Computed values

[DFT-r2SCAN] ordered PtGa0.25Al0.75 [R3, #146]: plasma frequency = 2.97 eV, rms electron group velocity at E_F = 5.41 ×10⁵ m/s, resistivity–mean free path product (ρλ) = 32.7 ×10⁻¹⁶ Ω m², minimum unscreened plasma frequency = 2.95 eV, largest principal value of ω_p = 2.99 eV, product of resistivity and electron mean free path along the most favourable axis = 31.7 ×10⁻¹⁶ Ω m²
[r²SCAN+rVV10 shifted to the HSE06 gap] C7H12Ag3N3O6S [P-1, #2]: refractive index at 589 nm in a direction 52° from the a axis = 1.73, refractive index at 589 nm in a direction 12° from the b axis = 1.95, refractive index at 589 nm in a direction 38° from the a axis = 2.09
[DFT-r2SCAN] IrAsP [P21/c, #14]: slope of E_g versus pressure = 9.4 meV/GPa, computed derivative of the band gap with respect to ln V = -1.75 eV, computed a_V (lowest direct gap) = -3.74 eV, bulk modulus of elasticity = 186 GPa
[r²SCAN+rVV10] KOsCl2F6 [Pmmn, #59]: magnitude of the Os spin magnetic moment with spin-orbit coupling = 1.35 Bohr magnetons